Calculated properties

ZrBiTe₃ (R3m, #160) by r2SCAN+D3 => density 7.25 g/cm³, energy above competing phases 142 meV/atom, states at Fermi level 0.64 per eV per atom
Sn₄Cu₂LiNaTe₄Se₂ (P3m1, #156) by HSE => theoretical least direct gap 0.97 eV, theoretical band gap with spin-orbit coupling 0.76 eV, density 5.77 g/cm³, energy above competing phases 34 meV/atom
AuZnCuSiTe₄ (I4̄, #82) by r2SCAN+rVV10 => lattice thermal conductivity along a at 300 K by the Boltzmann equation in r2SCAN 1.10 W/(m K), lattice thermal conductivity along b at 300 K by the Boltzmann equation in r2SCAN 1.10 W/(m K), lattice thermal conductivity along c at 300 K by the Boltzmann equation in r2SCAN 0.81 W/(m K), free path beyond which half of the heat is carried at 300 K by the Boltzmann equation in r2SCAN 10.3 nm, mean lattice thermal conductivity with one isotope of each element at 300 K by the Boltzmann equation in r2SCAN 1.02 W/(m K), share of the heat-carrying phonons' scattering that is by four-phonon collisions at 300 K by the Boltzmann equation in r2SCAN 21.8 %
PdLi₂Si (P6₃/mmc, #194) by r²SCAN => volume 16 Å³ per atom
lithium beryllium silicate (I4̄, #82) by r²SCAN => net moment 0.0 μB per atom
NaC₆ (R3m, #160) by r²SCAN => bulk modulus 117 GPa
Be2PdSe3 (P42/mmc), (001) surface by r²SCAN => surface energy 0.8 J/m²
cristobalite-like germanium(IV) selenide (I4̄2d, #122), gap: HSE06, wavelength: 589, thickness: 500 by r2SCAN+rVV10 => theoretical Kane energy of the transition across the least direct gap 2.70 eV
Sn₃PbSe₄ (R3m, #160) by r2SCAN+rVV10 => energy of formation -0.5 eV per atom
V₅MnO₁₂ (P2/c, #13) by HSE06, on the structure from r2SCAN+U => electronic permittivity 7.59
NiNbSrLi₂Na₃As₄ (Pm, #6) by r2SCAN+rVV10 => volume 22 Å³ per atom
Zn₄Cu₄Ni (I4/mmm, #139) by r²SCAN => net moment 0.0 μB per atom